DFT results

stannite Cu2CdSiTe4 in I-42m; r2SCAN+rVV10; formation energy: -0.2 eV per atom